Within r²SCAN-L, Ru₃RhAl₄ (Cmmm) is found to have an average volume per atom of 13.4 A^3/atom.
Mn₃Fe₂Co₂ (Fmmm) (+0.8% [001] uniaxial strain) was studied in PET-OMat-S (machine-learned potential), where its average volume per atom equals 11.3 A^3/atom.